Calculated properties

Crystal & Symmetry & Theory & Remark & Heat of formation [eV atom⁻¹] \\
\hline
Ru2GeSi & P21 & DFT-LDA & doubtful: it includes the strain energy of another functional's geometry & -0.47 \\